Calculated properties

r2SCAN run on MnRh₂Ir₈ (C2/m) finished: mean Bader charge on manganese atoms = 1.00 e, mean Bader charge on rhodium atoms = 0.11 e, mean Bader charge on iridium atoms = -0.15 e